Simulation summary

We ran DFT (r2SCAN) on SrVSe3 (P21) and found that its absorption length at 30.4 nm (TDDFT) is 56.4 nm, its absorption length at 58.4 nm (TDDFT) is 19.6 nm, its reflectivity at 30.4 nm (TDDFT) is 0.31 % and its reflectivity at 58.4 nm (TDDFT) is 3.7 %. When LiBC4N4 (P-43m) is calculated with DFT (r2SCAN), the absorption length at 30.4 nm (TDDFT) is 35.1 nm, the absorption length at 58.4 nm (TDDFT) is 24.8 nm, the reflectivity at 30.4 nm (TDDFT) is 0.26 % and the reflectivity at 58.4 nm (TDDFT) is 2.5 %. We ran DFT (r2SCAN) on V3S4 (C2/m) and found that its absorption length at 30.4 nm (TDDFT) is 53.4 nm, its absorption length at 58.4 nm (TDDFT) is 9.1 nm, its reflectivity at 30.4 nm (TDDFT) is 0.13 % and its reflectivity at 58.4 nm (TDDFT) is 27.7 %.